Calculated properties

crystal & functional & Zr-P distance to the leaving ligand in the reactant [Å] & total Wiberg-Mayer bond order to the leaving ligand & relaxed force constant of the bond that breaks [N/m] & Bader charge on the leaving ligand in the reactant [e] & electronic dissociation energy to unrelaxed fragments [kJ/mol] \\
\hline
gas-phase reaction ZrCl4(PMe3) → ZrCl4 + PMe3 & PBE0-D3(BJ) & 2.791 & 0.42 & 83 & 0.15 & 146 \\
the gas-phase reaction Zr(OMe)4(PMe3) → Zr(OMe)4 + PMe3 & PBE0-D3(BJ) & 2.889 & 0.31 & 42 & 0.10 & 83 \\